First-principles data

Task: estimate the r²SCAN result for an H atom (of a hydroxyl; nearest O at 0.966 and 2.13 Å; its O has Zn at 1.96 Å (which has 4 O), In at 2.13 Å (6 O)) at interstitial H (charge -1; as a hydroxyl; nearest metals Zn at 2.4 Å, In at 2.5 Å, Zn at 2.6 Å, In at 2.6 Å and Zn at 2.8 Å) in In-Zn-O in the amorphous phase (In:Zn at. ratio 1:3) (remark: such values missed their lab check, which had only other elements; a learned potential made the glass; metals trap two of the electrons, and in HSE06 such forms are almost never as stable as charge +1; includes a lasting rearrangement of the glass).
Answer: quadrupole coupling C_Q of ²H 0.295 MHz and field-gradient asymmetry η 0.06

Q: What does r²SCAN give for an H atom (neighbours In at 1.94 Å (which has 5 O), In at 2.03 Å (5 O); nearest O at 2.48 and 2.59 Å) at an O vacancy holding one H (charge +1; as H on metal; the missing O was bonded to 4 In; nearest metals In at 2.0 Å, In at 2.1 Å, In at 2.4 Å, In at 2.4 Å and In at 3.7 Å) in amorphous In$_{2}$O$_{3}$ (a-In$_{2}$O$_{3}$) (remark: such values missed their lab check, which had only other elements; a learned potential made the glass)?
A: The quadrupole coupling C_Q of ²H is 0.045 MHz and the field-gradient asymmetry η is 0.15.

Task: estimate the HSE06 on r2SCAN geometries result for an H atom (of a hydroxyl; nearest O at 0.975 and 1.80 Å; its O has Zn at 2.10 Å (which has 5 O), In at 2.12 Å (6 O), In at 2.25 Å (6 O)) at interstitial H (charge -1; as a hydroxyl; nearest metals Zn at 2.1 Å, Ga at 2.4 Å, In at 2.5 Å, Zn at 2.6 Å and Zn at 2.7 Å) in amorphous InGaZnO4 (remark: such values missed their lab check, which had only other elements; a learned potential made the glass; metals trap two of the electrons, and in HSE06 such forms are almost never as stable as charge +1; includes a lasting rearrangement of the glass).
Answer: quadrupole coupling C_Q of ²H 0.249 MHz and field-gradient asymmetry η 0.11

Task: estimate the LAK on r2SCAN geometries result for an H atom (of a hydroxyl; nearest O at 0.977 and 2.32 Å; its O has In at 2.29 Å (which has 6 O), In at 2.32 Å (5 O), In at 2.37 Å (4 O)) at interstitial H (charge -1; as a hydroxyl; nearest metals In at 2.7 Å, In at 2.8 Å, In at 2.8 Å, Ga at 2.9 Å and Zn at 3.3 Å) in a-InGaZnO (In:Ga:Zn = 3:1:2) (remark: such values missed their lab check, which had only other elements; a learned potential made the glass; it may ionize in a larger cell; metals trap two of the electrons, and in HSE06 such forms are almost never as stable as charge +1).
Answer: quadrupole coupling C_Q of ²H 0.271 MHz and field-gradient asymmetry η 0.01

Task: estimate the r²SCAN result for an H atom (of a hydroxyl; nearest O at 0.991 and 1.69 Å; its O has Ga at 1.90 Å (which has 4 O), Ga at 1.96 Å (4 O)) at interstitial H (charge -1; as a hydroxyl; nearest metals Ga at 2.4 Å, Ga at 2.5 Å, Ga at 2.5 Å, Ga at 2.7 Å and In at 3.3 Å) in amorphous In-Ga-Zn oxide (In:Ga:Zn = 1:3:2) (remark: such values missed their lab check, which had only other elements; a learned potential made the glass; it may ionize in a larger cell; metals trap two of the electrons, and in HSE06 such forms are almost never as stable as charge +1).
Answer: quadrupole coupling C_Q of ²H 0.212 MHz and field-gradient asymmetry η 0.10

Task: estimate the LAK on r2SCAN geometries result for an H atom (neighbours Zn at 1.67 Å (which has 3 O), Zn at 1.72 Å (3 O), In at 2.36 Å (5 O); nearest O at 2.71 and 2.72 Å) at an O vacancy holding one H (charge +1; as H on metal; the missing O was bonded to 1 In, 1 Ga and 2 Zn; nearest metals Zn at 1.9 Å, Zn at 1.9 Å, In at 2.3 Å, Ga at 2.9 Å and Ga at 3.6 Å) in amorphous In-Ga-Zn oxide (In:Ga:Zn = 1:1:2) (remark: such values missed their lab check, which had only other elements; a learned potential made the glass).
Answer: quadrupole coupling C_Q of ²H 0.053 MHz and field-gradient asymmetry η 0.73

Q: What does LAK on r2SCAN geometries give for an H atom (of a hydroxyl; nearest O at 1.010 and 1.50 Å; its O has In at 2.08 Å (which has 6 O), In at 2.18 Å (5 O), Zn at 2.27 Å (5 O)) at interstitial H (charge +1; as a hydroxyl; nearest metals Zn at 2.5 Å, Zn at 2.5 Å, In at 2.5 Å, Ga at 2.8 Å and Ga at 2.8 Å) in a-InGaZnO (In:Ga:Zn = 4:2:3) (remark: such values missed their lab check, which had only other elements; a learned potential made the glass)?
A: The quadrupole coupling C_Q of ²H is 0.168 MHz and the field-gradient asymmetry η is 0.13.

Q: What does r²SCAN give for an H atom (neighbours Zn at 1.64 Å (which has 4 O), Zn at 1.66 Å (3 O); nearest O at 2.38 and 2.42 Å) at interstitial H (charge -1; as H on metal; nearest metals Zn at 1.6 Å, Zn at 1.7 Å, Zn at 2.7 Å, Zn at 2.7 Å and Zn at 2.8 Å) in amorphous In-Zn oxide (In:Zn = 1:5) (remark: such values missed their lab check, which had only other elements; a learned potential made the glass; usually not the lowest form at this charge; the sign means little, as η is near 1)?
A: The quadrupole coupling C_Q of ²H is 0.047 MHz and the field-gradient asymmetry η is 0.95.

Q: What does LAK on r2SCAN geometries give for an H atom (neighbours Ga at 1.56 Å (which has 3 O), Zn at 1.88 Å (3 O); nearest O at 2.67 and 2.69 Å; H at 2.16 Å) at an O vacancy holding two H (charge 0; as two H on metals; the missing O was bonded to 2 Ga and 1 Zn; nearest metals Ga at 1.9 Å, Zn at 1.9 Å, Ga at 2.2 Å, Ga at 2.8 Å and In at 3.6 Å) in amorphous In-Ga-Zn oxide (In:Ga:Zn = 2:1:1) (remark: such values missed their lab check, which had only other elements; a learned potential made the glass; includes a lasting rearrangement of the glass)?
A: The quadrupole coupling C_Q of ²H is 0.083 MHz and the field-gradient asymmetry η is 0.28.

Q: What does r²SCAN give for an H atom (neighbours Zn at 1.56 Å (which has 3 O); nearest O at 2.58 and 2.66 Å) at interstitial H (charge -1; as H on metal; nearest metals Zn at 1.6 Å, Ga at 2.6 Å, Ga at 2.7 Å, Ga at 3.1 Å and Ga at 3.1 Å) in amorphous In-Ga-Zn oxide (In:Ga:Zn = 2:3:1) (remark: such values missed their lab check, which had only other elements; a learned potential made the glass; usually not the lowest form at this charge)?
A: The quadrupole coupling C_Q of ²H is 0.062 MHz and the field-gradient asymmetry η is 0.11.

Q: What does HSE06 on r2SCAN geometries give for an H atom (neighbours Zn at 1.76 Å (which has 3 O), Zn at 1.83 Å (3 O), Zn at 1.93 Å (4 O); nearest O at 2.64 and 2.65 Å) at an O vacancy holding one H (charge +1; as H on metal; the missing O was bonded to 1 In and 3 Zn; nearest metals Zn at 1.9 Å, Zn at 1.9 Å, Zn at 1.9 Å, In at 2.4 Å and Zn at 3.4 Å) in a-InGaZnO (In:Ga:Zn = 1:1:4) (remark: such values missed their lab check, which had only other elements; a learned potential made the glass; the sign means little, as η is near 1)?
A: The quadrupole coupling C_Q of ²H is -0.037 MHz and the field-gradient asymmetry η is 0.99.

Task: estimate the HSE06 on r2SCAN geometries result for an H atom (neighbours Ga at 1.59 Å (which has 3 O), In at 2.19 Å (3 O); nearest O at 2.68 and 2.76 Å) at an O vacancy holding one H (charge -1; as H on metal; the missing O was bonded to 1 In, 1 Ga and 1 Zn; nearest metals Ga at 1.6 Å, In at 2.2 Å, Zn at 2.9 Å, In at 3.3 Å and In at 3.5 Å) in a-InGaZnO (In:Ga:Zn = 5:1:6) (remark: such values missed their lab check, which had only other elements; a learned potential made the glass; it may ionize in a larger cell; metals trap two of the electrons, and in HSE06 such forms are almost never as stable as charge +1).
Answer: quadrupole coupling C_Q of ²H 0.073 MHz and field-gradient asymmetry η 0.22